Calculations on Cl substituting for Mo at the coincidence interface of tetragonal MoSi2(110) with TiN(001) (one solute atom per 1.06 nm², matched at 6:12 surface cells, rotated by 1.7°, TiN strained by 2.7% and -3.8%) with r2SCAN meta-GGA (remark: not checked against measurements; an idealized interface, with no sites tried inside the TiN; the solute relaxes over 1 Å off that site) yield a segregation energy at the most stable site, relative to a substitutional site in bulk MoSi2 (negative = favorable segregation) of -4.69 eV. Calculations on P substituted for Mo at the coincidence interface of tetragonal MoSi2(110) and the Ru(0001) surface (1.24 nm² of interface per solute atom, supercell with 7:19 surface cells, rotation angle 4.2°, in-plane strains in Ru of 1.6% and 1.3%) with RPBE (remark: not checked against measurements; an idealized interface, with no sites tried inside the Ru) yield a segregation energy at the most stable site, relative to a substitutional site in bulk MoSi2 (negative = favorable segregation) of -3.17 eV.